Calculated properties

Fe$_2$OSe (#166) by PBEsol (remark: not the ground state) → DOS near E$_F$ (about ±0.2 eV) 0.869 states/eV per atom, mean Fermi speed 2.298 10⁵ m/s, spin polarisation in the vicinity of the Fermi level -43.11 %, maximum local spin moment 2.898 μB